{"compound": "Nb2Mo2Se3S3", "space_group": "Pm", "method": "WC", "remark": "doubtful: it includes the strain energy of another functional's geometry", "enthalpy of mixing ΔH_mix from the P21/m end members NbMoSe3 and NbMoS3 [meV/atom]": 12.85}